CaNiSi2O6 (space group C2/c), (010) surface
functional: HSE06, as a correction to r2SCAN+U+rVV10
remark: about 0.9 eV more on a face of like energy
IP (HSE06): 7.81 eV
EA (HSE06, most stable surface): 1.79 eV

rhombohedral MgFe<sub>2</sub>PdO<sub>6</sub> (space group R3)
functional: r2SCAN+U
largest local moment: 3.92 μB
magnetisation μ<sub>0M</sub>: 0.00 T
E(lowest non-FM order) − E(FM): -19 meV per magnetic atom

Sc6Ru7Ga16 (space group Fm-3m)
functional: r2SCAN+rVV10
shear modulus G: 63 GPa
modulus of elasticity: 164 GPa

tetragonal Th<sub>2</sub>Pd (space group I4/mcm)
functional: r2SCAN+rVV10
incompressibility: 89 GPa